We ran DFT-HSE06 on PbSbTeSeI (R-3m) and found that its computed VBM–CBM gap is 0.85 eV.
When rhombohedral MgBe$_{2}$(PO$_{4}$)$_{2}$ (R3) is calculated with DFT-HSE06, the computed VBM–CBM gap is 7.53 eV.